Calculated properties

PW91 run on TiAl3 in C2/m, Sc substituting for Ti, 1 in 6 (remark: doubtful: it includes the strain energy of another functional's geometry) finished: substitutional energy = 0.3 eV
MACE-MPA-0 (machine-learned potential) run on trigonal Al2Ga2N3As in P3m1, Cd at the Ga position (4-fold site), substitution level 1/8 finished: substitutional energy = 1.3 eV
PBE run on rhombohedral GaInPAs in R3m, S at the P position, substitution level 1/7 (remark: doubtful) finished: substitutional energy = 0.1 eV
PBE+rVV10L run on M'-TaYO4 in P2/c, Cl at the O position (4-fold site), substitution level 1/16 (remark: doubtful: it includes the strain energy of another functional's geometry) finished: substitutional energy = 5.4 eV
PET-OMat-S (machine-learned potential) run on chalcopyrite CuGaTe2 in I-42d, Se substituting for Te, 1 in 16 finished: substitutional energy = -0.3 eV
PBEsol run on RhPtO4 in Cmmm, Bi substituting for Rh, 1 in 4 (remark: doubtful) finished: substitutional energy = 0.3 eV
PET-OMat-S (machine-learned potential) run on orthorhombic ZrHfAs3Se in Cmm2, P at the As position (5-fold site), +3% biaxial strain in the (110) plane (indexed on the ordered cell), 1 in 12 finished: substitutional energy = -0.1 eV
rSCAN run on trigonal TiSiC2 in P3m1, vanadium at the Ti position, substitution level 1/9 (remark: doubtful: it includes the strain energy of another functional's geometry) finished: substitutional energy = 1.1 eV
r2SCAN run on monoclinic yttrium aluminum tin silicide (Y2Al3SnSi) in Cm, As at the Sn position, substitution level 1/4 finished: substitutional energy = -1.1 eV
PBE run on rhombohedral indium gallium oxide (InGaO3) in R32, Zr at the In position, substitution level 1/8 finished: substitutional energy = -4.2 eV
PBE run on trigonal TiHfS2Se2 in P3m1, P at the S position (next to 3 Hf), substitution level 1/8 (remark: doubtful: it includes the strain energy of another functional's geometry) finished: substitutional energy = 2.3 eV
PBEsol run on Ni, Co substitutional, substitution level 1/27 finished: substitutional energy = -0.1 eV
PBEsol run on ferroelectric LiTaO3 in R3c, W substituting for Ta, 1 in 8 finished: substitutional energy = 3.4 eV
SevenNet-l3i5 (machine-learned potential) run on hexagonal tantalum niobium carbide (TaNbC2) in P-6m2, P at the C position (next to 3 Nb and 2 Ta), substitution level 1/16 finished: substitutional energy = 0.6 eV
r2SCAN run on antifluorite Ir2P, Te at the P position, substitution level 1/8 finished: substitutional energy = 3.1 eV
PBEsol run on HfZrO4 in Pc, Ti substituting for Zr, 1 in 4 finished: substitutional energy = 1.5 eV